Calculated properties

r2SCAN+rVV10 predicts that the reaction RuO4 → RuO3* + O* at a full inhibitor layer of trimethoxy(phenyl)silane (bound by SiPh(OMe)3 → SiC8H11O2* + CH3O*; 1.1 per nm²), less one molecule per cell, on clean TiN(100) surface (in-plane cell area 1.78 nm²) (remark: an unconfirmed saddle; other bonds change too) has a Bader charge on the reacting Ti atom in the transition state of 1.93 e, a Bader charge on the reacting Ru atom in the transition state of 1.04 e and a Bader charge on the reacting O atom in the transition state of -1.10 e.